Crystal	Space group	Case	Theory	Result
Hf2TiB6	#166	-	PET-OMAD-S (machine-learned potential)	G_H 217.4 GPa; E_VRH 497.1 GPa; highest Γ-point phonon frequency of the simulation cell 820.7 cm^-1; energy of mixing ΔE_mix (reference states: TiB2 and HfB2, both in space group P6/mmm) 19.25 meV atom⁻¹; ν_VRH 0.143; longitudinal acoustic velocity (polycrystalline average) 7.500 km s⁻¹
B2 ZrRu	Pm-3m	at 2 GPa	PBEsol	dimensionless electron–phonon coupling λ_el-ph 0.170; conduction-electron mean free path at 300 K 31.73 nm